Calculated properties

- W-decorated Σ19 (116)/[1-10] STGB in BCC Mo, on Mo sites, solute coverage 1.63 atoms/nm²: DFT (r2SCAN) (remark: the solute's site lies off the boundary plane) minimum W-Mo internuclear distance 2.68 Å, q_Bader(W solute) -0.13 e, dilation normal to the GB plane relative to the clean GB 0.00 Å